compound; space group; system; theory; remark; 50% accumulation frequency of the lattice thermal conductivity [THz]; Λph at 50% cumulative κph [nm]
indium gallium zinc oxide; R3m, no. 160; W_Zn defect, ordered cell, defect charge +4, defect density 1e20 cm⁻³, relaxation time approximation at 300 K, scattering by free carriers not included; r²SCAN + T-matrix and Boltzmann transport; "this method missed its lab check on dopants that give free carriers; the defect's scattering is probably a little low; the real, disordered material conducts heat much less well"; 1.1; 390